{"compound": "ordered Hf2.5Zr0.5SiO8", "space_group": "#119", "method": "LAK", "remark": "doubtful: it includes the strain energy of another functional's geometry", "energy of mixing from Zr3SiO8 and Hf3SiO8 in the P-43m structure [meV/atom]": 0.492}
{"compound": "PtCu4(001) surface", "space_group": "#71", "system": "thickness t = 13.0 Å", "method": "PBE", "work function [eV]": 4.01}
{"compound": "TiGeSi", "space_group": "#15", "method": "r2SCAN", "remark": "doubtful: it includes the strain energy of another functional's geometry", "energy of formation [eV per atom]": -0.43}
{"compound": "Si4GeC3", "space_group": "#215", "method": "PW91", "volume [Å³ per atom]": 12.9}